First-principles data

Cu4Sn3Bi intermetallic (Pmm2) | vdW-DF-cx | formation energy per atom: 0.07 eV per atom
YCrO4F (C2/m), N dopant on an O site (site 1 of 3), 1 in 16 | DFT-HSE06 | unit-cell parameter a: 9.262 Å | b lattice parameter: 7.137 Å | lattice parameter c: 6.647 Å | average distance from the impurity site to its closest neighbour: 1.642 Å | change in average atomic volume: 0.733 %
AgHg2AlTe4 (silver mercury aluminum telluride) (I-42m), Pt dopant on an Ag site, 1 in 4 | DFT-r2SCAN (remark: doubtful) | energy of substitution: 1.07 eV
Hf2Ti2VSe10 (hafnium titanium vanadium selenide) (C2/m) | r²SCAN+D3(BJ) | unit-cell parameter a: 13.75 Å | b lattice parameter: 3.597 Å | lattice parameter c: 13.89 Å | crystallographic density D_x: 6.251 g/cm3 | mean nearest-neighbour (NN) spacing: 2.568 Å | conventional-cell β: 90.72 deg
CoPTe (Pmn2_1), (100) face, 5.4 Å film | DFT-PBEsol | surface formation energy: 1.21 J/m^2
Ca2CoCuN2 (Pmmm), neutral N vacancy (next to 2 Co), 24-atom cell | r²SCAN+rVV10 (remark: doubtful) | total spin moment m_s of the cell: 0.000 Bohr magnetons | largest atomic spin magnetic moment: 1.748 Bohr magnetons
CaV2O6 (calcium vanadium oxide) (C2/m), Ge dopant on an O site (site 3 of 3), 1 in 18 | SCAN (remark: doubtful: it includes the strain energy of another functional's geometry) | energy of substitution: 4.92 eV
Na2HgSnSe4 (sodium mercury tin selenide) (I-4), (100) face, 13.5 Å film | AM05 | IP: 5.39 eV
alpha″-Fe8N, (101) face, 12.4 Å film | DFT-r2SCAN | vacuum work function: 4.70 eV
MnPd9Ga2 intermetallic (P4/mmm), neutral Pd vacancy (site 3 of 4), 48-atom cell, from the pure elements | DFT-r2SCAN (remark: not the ground state) | E_form: 0.98 eV
full-Heusler MnPd2Sn, (110) face, 4.5 Å film | PBEsol+DMFT | largest screened d-shell local moment in the paramagnetic phase: 4.132 Bohr magnetons | maximum short-time (τ = 0) d-shell moment: 4.190 Bohr magnetons
NiPd3Al4Pb4 intermetallic (P-43m) | DFT-r2SCAN | computed electronic band gap: 0.00 eV
TaRuCoAl intermetallic (F-43m), Ga dopant on an Al site, 1 in 8 | vdW-DF2 | mean density of states in a window of roughly ±0.4 eV centred on E_F: 0.590 states/eV per atom | spin polarization near the Fermi level: 42.84 % | total spin moment m_s of the cell: 7.721 Bohr magnetons | largest atomic spin magnetic moment: 0.800 Bohr magnetons
Ag2GaS3 (silver gallium sulfide) (Cc), (010) face, 12.0 Å film | DFT-PBEsol | vacuum work function: 5.96 eV
BaCo2F6 (P-31m), (11-20) surface, 8.0 Å film | DFT-PBEsol | net magnetic moment μ: 0.67 μ_B/atom
Hf2Ta3 intermetallic (C2/m), (001) face, 14.5 Å film | r²SCAN+rVV10+SOC | mean density of states in a window of roughly ±0.2 eV centred on E_F: 1.146 states/eV per atom
Sn2BiSbSe5 (Cm), (010) face, 11.7 Å film | TM (remark: doubtful: it includes the strain energy of another functional's geometry) | surface formation energy: 0.18 J/m^2
Zr5Ti3N8 (P4/mmm), P substituting for N (site 2 of 5), 12.5% P | rMS-RPBEl | mean density of states in a window of roughly ±0.4 eV centred on E_F: 0.415 states/eV per atom
TaW4 intermetallic (I4/m) | r²SCAN+SOC (remark: doubtful: it includes the strain energy of another functional's geometry) | formation energy per atom: -0.08 eV per atom
Hf9TiIn2 (P4/mmm), Ta substituting for Hf (site 2 of 4), 1 in 18 | DFT-r2SCAN | unit-cell parameter a: 4.391 Å | lattice parameter c: 13.24 Å | average nearest-neighbor distance at the 12-coordinate dopant site: 3.089 Å | change in average atomic volume: -0.820 %
CuCd6InO8 (copper cadmium indium oxide) (P-42m), neutral Cd vacancy (site 3 of 3), 32-atom cell, from the pure elements | DFT-PBEsol (remark: doubtful: it relaxed to a cell whose proportions differ from the given one's by over 8%) | E_form: 2.70 eV
HfTi3C2Si2 (Pm), neutral Ti vacancy (site 3 of 3), 32-atom cell, from the pure elements | DFT-HSE06 (remark: doubtful: it includes the strain energy of another functional's geometry) | E_form: 4.55 eV
CaZrP2 (R3m) | DFT-r2SCAN | formation energy per atom: -1.39 eV per atom
In2GaNSb2 (P3m1), (11-20) face, 10.3 Å film | r²SCAN+D3(BJ)+SOC (remark: doubtful: the gap is so narrow that the bands may be crossed or inverted) | computed electronic band gap: 0.04 eV